Simulation summary

LAK on r2SCAN geometries run on a-Ga2O3, O atom (bonded to 3 Ga; 3.01 Å from the defect) at an O vacancy holding one H (charge -1; as H on metal; the missing O was bonded to 3 Ga; nearest metals Ga at 1.3 Å, Ga at 1.8 Å, Ga at 2.5 Å, Ga at 3.0 Å and Ga at 3.1 Å) (remark: such values missed their lab check; a learned potential made the glass; metals trap two of the electrons, and in HSE06 such forms are almost never as stable as charge +1) finished: electric quadrupole coupling constant C_Q of the O-17 nucleus = 5.35 MHz
LAK on r2SCAN geometries run on amorphous In-Ga-Zn-O (In:Ga:Zn = 4:2:3), O atom (bonded to 2 In and 1 Zn; to 2 In and 2 Zn without the defect; 1.64 Å from the defect) at interstitial H (charge -1; as a hydroxyl; nearest metals In at 2.6 Å, In at 2.8 Å, Zn at 2.8 Å, In at 2.9 Å and Zn at 3.0 Å) (remark: such values missed their lab check; a learned potential made the glass; it may ionize in a larger cell; metals trap two of the electrons, and in HSE06 such forms are almost never as stable as charge +1) finished: electric quadrupole coupling constant C_Q of the O-17 nucleus = -3.24 MHz
DFT-r2SCAN run on amorphous InGaZnO4 (cooled at 270 K/ps), O atom (bonded to 1 In and 2 Ga; to 2 In and 2 Ga without the defect; 2.71 Å from the defect) at an O vacancy holding one H (charge -1; as H on metal; the missing O was bonded to 2 In and 2 Ga; nearest metals Ga at 2.1 Å, In at 2.4 Å, Ga at 2.4 Å, In at 2.8 Å and In at 3.2 Å) (remark: such values missed their lab check; a learned potential made the glass; it may ionize in a larger cell; metals trap two of the electrons, and in HSE06 such forms are almost never as stable as charge +1; includes a lasting rearrangement of the glass) finished: electric quadrupole coupling constant C_Q of the O-17 nucleus = 3.18 MHz, asymmetry parameter of the nuclear quadrupole interaction = 0.74
DFT-r2SCAN run on amorphous In-Ga-Zn-O (In:Ga:Zn = 2:1:1), O atom (bonded to 1 In and 2 Ga; to 1 In, 2 Ga and 1 Zn without the defect; 2.46 Å from the defect) at an O vacancy holding two H (charge +2; as one H on metal and a hydroxyl; the missing O was bonded to 1 In, 1 Ga and 1 Zn; nearest metals Ga at 1.8 Å, Zn at 2.1 Å, In at 2.1 Å, Ga at 3.0 Å and Zn at 3.6 Å) (remark: such values missed their lab check; a learned potential made the glass; includes a lasting rearrangement of the glass) finished: electric quadrupole coupling constant C_Q of the O-17 nucleus = 4.77 MHz, asymmetry parameter of the nuclear quadrupole interaction = 0.66
DFT-r2SCAN run on amorphous ternary oxide containing indium and zinc in a mole ratio of 1 to 2, O atom (neighbours In at 2.06 Å (which has 3 O), In at 2.19 Å (6 O), In at 2.20 Å (6 O); 1.71 Å from the defect) at an O vacancy holding two H (charge 0; as two H on metals; the missing O was bonded to 4 In; nearest metals In at 2.3 Å, In at 2.6 Å, In at 2.6 Å, In at 2.8 Å and Zn at 3.0 Å) (remark: such values missed their lab check; a learned potential made the glass) finished: electric quadrupole coupling constant C_Q of the O-17 nucleus = 4.46 MHz, asymmetry parameter of the nuclear quadrupole interaction = 0.69
LAK on r2SCAN geometries run on amorphous In-Ga-Zn-O (In:Ga:Zn = 1:1:2), O atom (bonded to 1 In, 1 Ga and 1 Zn; 2.97 Å from the defect) at interstitial H (charge -1; as H on metal; nearest metals In at 1.8 Å, In at 1.9 Å, Zn at 2.2 Å, Zn at 2.9 Å and Zn at 3.2 Å) (remark: such values missed their lab check; a learned potential made the glass; usually not the lowest form at this charge; includes a lasting rearrangement of the glass; the sign means little, as η is near 1) finished: electric quadrupole coupling constant C_Q of the O-17 nucleus = 3.32 MHz
DFT-r2SCAN run on amorphous In-Zn oxide (In:Zn = 1:1), O atom (bonded to 4 In at 2.13 to 2.43 Å), defect-free, quenched sample 4 (remark: such values missed their lab check; a learned potential made the glass) finished: electric quadrupole coupling constant C_Q of the O-17 nucleus = -2.59 MHz, asymmetry parameter of the nuclear quadrupole interaction = 0.69
r2SCAN with semicore states run on amorphous In-Ga-Zn oxide (In:Ga:Zn = 3:1:1), O atom (bonded to 1 In, 2 Ga and 1 Zn at 1.87 to 2.32 Å), defect-free, quenched sample 4 (remark: such values missed their lab check; a learned potential made the glass) finished: electric quadrupole coupling constant C_Q of the O-17 nucleus = -2.05 MHz
LAK on r2SCAN geometries run on amorphous ternary oxide containing indium and gallium in a mole ratio of 3 to 1, O atom (bonded to 3 In and 1 Ga; 2.73 Å from the defect) at an O vacancy holding one H (charge -1; as H on metal; the missing O was bonded to 2 In and 2 Ga; nearest metals Ga at 2.0 Å, In at 2.2 Å, In at 2.4 Å, Ga at 2.5 Å and Ga at 3.3 Å) (remark: such values missed their lab check; a learned potential made the glass; it may ionize in a larger cell; metals trap two of the electrons, and in HSE06 such forms are almost never as stable as charge +1; includes a lasting rearrangement of the glass) finished: electric quadrupole coupling constant C_Q of the O-17 nucleus = -2.44 MHz
LAK on r2SCAN geometries run on amorphous Ga-Zn oxide (Ga:Zn = 1:1), O atom (bonded to 2 Ga and 2 Zn; 3.48 Å from the defect) at interstitial H (charge -1; as a hydroxyl; nearest metals Ga at 2.4 Å, Ga at 2.5 Å, Zn at 2.5 Å, Ga at 2.7 Å and Ga at 2.9 Å) (remark: such values missed their lab check; a learned potential made the glass; metals trap two of the electrons, and in HSE06 such forms are almost never as stable as charge +1; includes a lasting rearrangement of the glass) finished: electric quadrupole coupling constant C_Q of the O-17 nucleus = -4.02 MHz
LAK on r2SCAN geometries run on a-In2O3, O atom (bonded to 3 In at 2.06 to 2.16 Å), melt-quench model no. 3, without defects (remark: such values missed their lab check; a learned potential made the glass) finished: electric quadrupole coupling constant C_Q of the O-17 nucleus = -4.78 MHz
DFT-r2SCAN run on amorphous ternary oxide containing indium and zinc in a mole ratio of 1 to 3, O atom (bonded to 4 Zn; 3.17 Å from the defect) at interstitial H (charge -1; as a hydroxyl; nearest metals In at 2.3 Å, Zn at 2.4 Å, Zn at 2.6 Å, In at 2.7 Å and Zn at 2.7 Å) (remark: such values missed their lab check; a learned potential made the glass; it may ionize in a larger cell; metals trap two of the electrons, and in HSE06 such forms are almost never as stable as charge +1) finished: electric quadrupole coupling constant C_Q of the O-17 nucleus = -1.46 MHz, asymmetry parameter of the nuclear quadrupole interaction = 0.42